DFT-r2SCAN predicts that a Ga atom (bonded to 4 O; 2.49 Å from the defect) at an O vacancy (charge +2; the missing O was bonded to 1 Ga and 3 Zn; nearest metals Zn at 1.8 Å, Zn at 2.1 Å, Zn at 2.3 Å, Ga at 2.5 Å and Zn at 3.2 Å) in amorphous gallium zinc oxide with an atomic Ga:Zn ratio of 1:5 (remark: not checked against measurements; a learned potential made the glass; without the cell's charged background, about 0.2 eV higher per unit of positive charge; with the core hole its sign may differ) has an initial-state ΔBE(Ga 1s) vs. the Ga mean in the defect-free film of 0.21 eV and an initial-state Ga 1s core-level binding energy shift relative to the same atom in the defect-free structure of 0.32 eV.
harmonic transition-state theory on RPBE//rev-vdW-DF2 predicts that on Ru(101̄1), the step Ru(cyclo-CH₂CHCHCHCHCH)(CO)₃(a) → Ru(CO)₃(a) + cyclo-CH₂CHCHCHCHCH(a) (remark: an adsorbate's ring lies on the surface, and has nearly left its metal; the barrier may be too low, as DFT didn't follow the whole path; the barrier may be far too high, as the path may not begin at the reactant's lowest pose) has a log10 k_fwd (s⁻¹) at 200 °C of 9.5, a log10 k_fwd (s⁻¹) at 300 °C of 10.2 and a log10 k_fwd (s⁻¹) at 400 °C of 10.7.
r²SCAN with HSE06 band edges gives Pt on Nb's site in ferroelectric LiNbO3 [R3c] (remark: spin-orbit coupling matters here, and is left out; less sure for a partly filled d or f shell; a charge may not be stable; the host's gap is unsure) a (-/2-) double acceptor level above the valence band of 3.99 eV, a (-/2-) double acceptor level below the conduction band of 1.04 eV, a (2-/3-) triple acceptor level above the valence band of 4.12 eV and a (2-/3-) triple acceptor level below the conduction band of 0.91 eV.
r²SCAN+rVV10 predicts that zinc blende Zn0.67Mg0.33O with Ca on 8.33% of the cation sites (stress-free, one quasi-random Zn28Mg16Ca4O48 cell) (remark: not checked against measurements) has a relative energy with respect to the wurtzite phase of 31.6 meV per formula unit.
RPBE on r²SCAN geometries predicts that V substituting for Ir in amorphous Ir₄₅Ta₅₅ (site average) (remark: not checked against measurements; a learned potential made the glass; only 2 sites gave a value) has a site-substitution energy against elemental bulk V and Ir of 0.73 eV.
ωB97M-V/C-PCM//B3LYP-D4 gives the aqueous cleavage of the In-O bond of In(OH)F(H2O)-OIn(OH)2(H2O) (a cluster model of In2O3) by HF2⁻ (3 further explicit waters, etchant at 1 mol/L, a path on which the metal first binds the new group) (remark: this method missed its lab check; the metal has fewer neighbors than in many solids, so may react far more easily than its film; the metal may hold too few waters; ωB97M-V's barriers on metals are below measured ones; forms with a further bridge, which can be much lower, were left out) a Gibbs energy of activation at 25 °C taken as the largest increase from the reactants or any preceding minimum of 48.7 kJ mol⁻¹ and a log10 of the reaction rate per bond in 1/s from the Eyring equation at 25 °C with 1 M etchant of 4.3.
HSE06 on r²SCAN geometries predicts that a Ga atom (neighbours O at 1.80, 1.82, 1.85 and 1.90 Å; nearest metal Zn at 3.13 Å; 6.89 Å from the defect) at an O vacancy holding one H (charge 0; as H on metal; the missing O was bonded to 4 Zn; nearest metals Zn at 1.8 Å, Zn at 2.2 Å, Zn at 2.8 Å, Zn at 2.9 Å and In at 3.4 Å) in amorphous oxide with a metal composition of In:Ga:Zn = 1:3:6 (remark: a learned potential made the glass; it may ionize in a larger cell; this form is never the stable one in HSE06) has a s-like net spin within the atom's PAW radius of 0.007 electrons, a p component of the local spin magnetization in the PAW sphere of 0.007 electrons and an atomic d spin population ρ_d within the PAW radius of 0.001 electrons.
B2GP-PLYP-D3(BJ)//ωB97X-D3(BJ) predicts that the gas-phase dissociative ionization e⁻ + BCl2(NiPr2) → BCl2 + NiPr2⁺ (rearranged) + 2 e⁻ (remark: not checked against measurements) has a 0 K thermochemical threshold energy of 9.80 eV.
DD-PBE0 on HSE06 geometries predicts that the complex formed by Ti substituting for Hf and Al substituting for Si in HfSiO₄ [I4₁/amd] (charge +2, spin 3/2, about C1 symmetry, nucleus: Ti with 7 O at 1.93 to 2.30 Å, part of the defect, 4.64 Å from the atom with the most spin) (remark: transition-metal guests' couplings missed their lab check; the orbital term is left out, and may be large) has an axial component of the ⁴⁷Ti hyperfine tensor, (A∥ − a_iso)/2 of 0.08 MHz.
DFT (LDA) predicts that antipolar orthorhombic (Pbca) Hf0.5Zr0.5O2 with La on 6.25% of the cation sites and W on 3.12% of the cation sites (stress-free, one quasi-random Zr15Hf14La2WO64 cell) (remark: not checked against measurements) has an energy relative to the polar o-phase (Pca2_1) of -16.4 meV per formula unit.
r²SCAN-D4//ωB97X-D3(BJ) gives the gas-phase dissociation MgCp2(OH2) → MgCp2 + H2O (remark: not checked against measurements) a D_0 of 0.25 eV.
r²SCAN+rVV10//rev-vdW-DF2 gives the reaction NiCp(NO)* + H* → Ni(NO)* + CpH* on Al-terminated Ni2Al3(10-11) (remark: this method puts whole depositions too far uphill; a ligand is bound by another atom than usual) a ΔE_rxn (species adsorbed separately) of -0.32 eV.